r²SCAN+rVV10 gives gallium hafnium chloride (Ga₂HfCl₆) (#225) a net magnetic moment μ of 0.00 μ_B/atom. r²SCAN gives the Sr-Mn-Al compound SrMn₄Al₈ (#139) a net magnetic moment μ of 0.00 μ_B/atom. GGA-PBE predicts that ClKO₄ (#11) has a net magnetic moment μ of 0.00 μ_B/atom. r²SCAN gives lanthanum molybdenum nitride (La₂Mo₅N₉) (#123) a net magnetic moment μ of 0.00 μ_B/atom. r²SCAN+rVV10 predicts that Sn(OH)Br (C2/m) has a net magnetic moment μ of 0.00 μ_B/atom. r²SCAN predicts that the Li-Zr-Au compound Li₂ZrAu (#216) has a net magnetic moment μ of 0.17 μ_B/atom. r²SCAN gives potassium gold oxide (KAuO) (#139) a net magnetic moment μ of 0.00 μ_B/atom. r²SCAN predicts that C₂Li₂O₄ (#1) has a net magnetic moment μ of 0.00 μ_B/atom.